Calculated properties

Q: What does DFT-PBEsol give for Na2Se5Si2 (Cmcm, #63) (-2.25% biaxial strain parallel to (100), zero out-of-plane strain)?
A: The mean electron effective mass is 0.66 m_e.

Task: estimate the GFN1-xTB (tight binding) result for WMo3S4Se4 (Cm).
Answer: mean electron effective mass 0.90 m_e

Q: What does DFT-PBEsol give for Cs2FCl (P4/mbm)?
A: The mean electron effective mass is 0.40 m_e.

Q: What does DFT-PBEsol give for SnSiO4 (Cmmm)?
A: The mean electron effective mass is 0.27 m_e.

Q: What does DFT-PBEsol give for scandium orthoaluminate (ScAlO3) (Cm, #8)?
A: The mean electron effective mass is 0.71 m_e.

Q: What does DFT (r2SCAN) give for Al4As7Ga3 (R3m, #160) ([1-100]–[0001] shear strain: +0.75%)?
A: The mean electron effective mass is 0.09 m_e.

Task: estimate the DFT-PBE result for Ge3Si3N8 (C2).
Answer: mean electron effective mass 0.34 m_e

Task: estimate the DFT (LDA) result for AlAsInP (R3m, #160) (+1.6% biaxial strain parallel to (11-20), zero out-of-plane strain).
Answer: mean electron effective mass 0.07 m_e